Calculated properties

Formula, Case, Theory, Remark, Result
SiI₂OCH(CH₃)₂* on Si/Ti-terminated Ti₅Si₃(0001), -, optB88-vdW//rev-vdW-DF2, "the same calculation in rev-vdW-DF2 missed its lab check; the program warned about an electronic state; some starts fell apart, so it may be short-lived", "formation energy referenced to gas-phase CH₄, H₂O, SiH₄, HI and H₂ -3.67 eV"
substitutional Cl at the O site in a-InGaZnO with In:Ga:Zn = 5:1:6, "O site, originally CN = 3 with r(O–In) = 2.14, 2.20, 2.21 Å, EC − EF = 0, w.r.t. ½Cl₂ and ½O₂", DFT (r2SCAN), a learned potential made the glass; not checked against measurements; one site in one model; includes a lasting rearrangement of the glass, defect formation energy E^f[X^q] for q = +1 0.59 eV
Sn on Si's site near the interface of Si4O5N2 on Si(001), "1.2 Å into the amorphous Si4O5N2 from interface 2, at a site bonded to 1 N + 3 O, Fermi level at the VBM of Si, against grey Sn and Si", HISS, one site in one model; includes a wider rearrangement of the stack; a hybrid's energy for a metal is a doubtful reference; not checked against measurements, E^f (q = 0) 3.66 eV; E^f (q = -2) 8.22 eV
CH₃C(CH₂)NCCHN* on Co/Si-terminated CoSi₂(110), -, optB88-vdW//rev-vdW-DF2, the same calculation in rev-vdW-DF2 missed its lab check, formation energy w.r.t. CH₄(g) + NH₃(g) + H₂(g) 5.42 eV
SiH₃SiH₂ adsorbed on the mixed cobalt/silicon-terminated (100) face of CoSi already covered with 4.3 PF₃ species per square nanometer, supercell area of 1.17 nm², rev-vdW-DF2, this method missed its lab check on clean surfaces, E_form using SiH₄ gas and H₂ gas as references -0.77 eV; ΔΔE_ads vs. clean surface (positive = weaker binding) 1.66 eV
Al(dmap)I adsorbed on Al-terminated NiAl(100), dmap: 1-dimethylamino-2-propoxide, optB88-vdW//rev-vdW-DF2, "the same calculation in rev-vdW-DF2 missed its lab check; some starts fell apart, so it may be short-lived", "formation energy with respect to solid Al and gas-phase CH₄, H₂O, NH₃, HI and H₂ -0.60 eV"
SiH3 adsorbed on Si-terminated tetragonal MoSi2(112) precovered with 6.5 CH3 per nm², 1.24 nm² cell, optB88-vdW//rev-vdW-DF2, the same calculation in rev-vdW-DF2 missed its lab check on clean surfaces; the surface itself rearranges; the layer has a lower arrangement that the search missed; may include a further rebuilding of the surface, E_form using SiH₄ gas and H₂ gas as references -0.29 eV; ΔΔE_ads vs. clean surface (positive = weaker binding) 0.51 eV
Ru(PF3)4 adsorbed on Ru(0001) precovered with 2.5 I per nm², 1.59 nm² cell, RPBE//rev-vdW-DF2, the same calculation in rev-vdW-DF2 missed its lab check on clean surfaces; an adsorbed state may be short-lived; the layer has a lower arrangement that the search missed; the search may have missed a lower arrangement of the layer, "formation energy relative to Ru(s), HF(g), PH₃(g) and H₂(g) -5.03 eV"
"SiH₃SiH₂/PF₃-covered δ-Ni₂Si(100) (b < a < c, Ni-terminated, 2.9 PF₃/nm²)", supercell area of 1.05 nm², RPBE//rev-vdW-DF2, "the same calculation in rev-vdW-DF2 missed its lab check on clean surfaces; the layer rearranges into a higher form than its reference, and a lower one may exist", E_form using SiH₄ gas and H₂ gas as references -1.28 eV
"CH₂OH(ads) on HfSi(210) (Si-term., b < c < a)", -, r²SCAN+rVV10//rev-vdW-DF2, the same calculation in rev-vdW-DF2 missed its lab check, formation energy w.r.t. CH₄(g) + H₂O(g) + H₂(g) 1.02 eV
interstitial Ga near the interface of amorphous HfO2 on amorphous In3GaZn2O8, "0.6 Å into the amorphous In3GaZn2O8 from interface 2, bonded to 6 O at charge +3, Fermi level at the VBM of amorphous In3GaZn2O8, against α-Ga", HISS, one site in one model; includes a wider rearrangement of the stack; not converged with the cell's size; a hybrid's energy for a metal is a doubtful reference; not checked against measurements, E^f (q = +3) -9.79 eV
Ru(CH₃C(CH₂)CH₃)Cl(CO)₃ surface species on the Al/Ru-terminated (110) facet of RuAl, -, optB88-vdW//rev-vdW-DF2, the same calculation in rev-vdW-DF2 missed its lab check; a ligand is bound by another atom than usual, "energy of formation from Ru(s), CH₄(g), H₂O(g), HCl(g) and H₂(g) 3.88 eV"
F interstitial in amorphous In-Ga-Zn-O (In:Ga:Zn = 1:4:1), "site where it relaxes to a fluoride ion in the -1 charge state, F coordinated to two Ga (1.94, 2.19 Å) and one In (2.22 Å), Fermi level at the CBM, referenced to ½F₂", DFT (r2SCAN), a learned potential made the glass; not checked against measurements; one site in one model; includes a lasting rearrangement of the glass, defect formation energy E^f[X^q] for q = -1 -3.08 eV
F interstitial in amorphous Ga₂O₃, "site where it relaxes to a fluoride ion in charge state -1, F coordinated to two Ga atoms at 1.89 and 1.97 Å, EF at the CBM, relative to ½F₂", HSE06 (relaxed in HSE06), a learned potential made the glass; not checked against measurements; one site in one model, defect formation energy E^f[X^q] for q = -1 -4.02 eV
cyclo[CCHCHCHCH] adsorbed on Si-terminated PtSi(011) (axes b < a < c) precovered with 12.7 Pt per nm², supercell area of 1.58 nm², optB88-vdW//rev-vdW-DF2, the same calculation in rev-vdW-DF2 missed its lab check on clean surfaces; the surface itself rearranges; the layer rearranges into a lower form than its reference; an adsorbed state may be short-lived; the layer is metastable, E_form using CH₄ gas and H₂ gas as references 5.58 eV; ΔΔE_ads vs. clean surface (positive = weaker binding) 0.29 eV
interstitial H near the interface of Al2O3 on Ge(001), "0.3 Å into the Ge from interface 2, the lower (001) face of Ge against Al2O3, bonded to 1 O at charge +1, bonded to 1 O at charge -1, Fermi level at the VBM of Ge, against H2 molecules", HISS, one site in one model; not checked against measurements, E^f (q = +1) -0.82 eV